{"compound": "barium tetragermanate", "space_group": "#150", "system": "point defect Ba_i", "method": "r2SCAN with HSE06 band edges", "unpaired electrons (charge +2)": 0.00, "unpaired electrons (charge +1)": 1, "unpaired electrons (charge 0)": 0.00}
{"compound": "rhodium trifluoride", "space_group": "#167", "system": "point defect H_i", "method": "r2SCAN with HSE06 band edges", "unpaired electrons (charge -1)": 2}
{"compound": "GaLa3O6", "space_group": "#36", "system": "point defect Ga_i", "method": "r2SCAN with HSE06 band edges", "unpaired electrons (charge 0)": 1, "unpaired electrons (charge -1)": 0.00, "unpaired electrons (charge -3)": 0.00}
{"compound": "FeAs4", "space_group": "#20", "system": "point defect V_As, site 8c at 0.22 0.48 0.7", "method": "r2SCAN with HSE06 band edges", "unpaired electrons (charge +1)": 2, "unpaired electrons (charge -3)": 2}
{"compound": "Ca4GeN4", "space_group": "#14", "system": "point defect Ca_Ge", "method": "r2SCAN with HSE06 band edges", "unpaired electrons (charge 0)": 0.00, "unpaired electrons (charge -1)": 1, "unpaired electrons (charge -2)": 0.00}
{"compound": "scheelite-type LuVO4", "space_group": "I41/a", "system": "O vacancy", "method": "r2SCAN with HSE06 band edges", "unpaired electrons (charge 0)": 2}
{"compound": "AgMgVO4", "space_group": "Pnma", "system": "Ni on Mg's site", "method": "r2SCAN with HSE06 band edges", "unpaired electrons (charge -2)": 2}
{"compound": "palladium selenate", "space_group": "#15", "system": "point defect O_i", "method": "r2SCAN with HSE06 band edges", "unpaired electrons (charge 0)": 2}
{"compound": "HZO", "space_group": "#4", "system": "point defect V_Zr", "method": "r2SCAN with HSE06 band edges", "unpaired electrons (charge -3)": 1}
{"compound": "monoclinic aluminium niobate", "space_group": "#12", "system": "point defect Nb_i", "method": "r2SCAN with HSE06 band edges", "unpaired electrons (charge 0)": 1}
{"compound": "TiBa4N4", "space_group": "#2", "system": "point defect Si_N, site 2i at 0.08 0.64 0.14", "method": "r2SCAN with HSE06 band edges", "unpaired electrons (charge 0)": 1}
{"compound": "YAG (yttrium aluminum garnet)", "system": "point defect Fe_Y", "method": "r2SCAN with HSE06 band edges", "unpaired electrons (charge -2)": 3}
{"compound": "NbTa3Li4O12", "space_group": "#146", "system": "point defect Ti_Ta, site 3a at 0 0 0.89", "method": "r2SCAN with HSE06 band edges", "unpaired electrons (charge -1)": 0.00}
{"compound": "double perovskite strontium yttrium tantalate", "system": "point defect V_Ta", "method": "r2SCAN with HSE06 band edges", "unpaired electrons (charge +1)": 2}
{"compound": "fergusonite yttrium niobate", "system": "point defect V_Nb", "method": "r2SCAN with HSE06 band edges", "unpaired electrons (charge +3)": 2}
{"compound": "palladium selenite", "space_group": "#11", "system": "point defect Pd_i", "method": "r2SCAN+rVV10 with HSE06 band edges", "unpaired electrons (charge -2)": 2}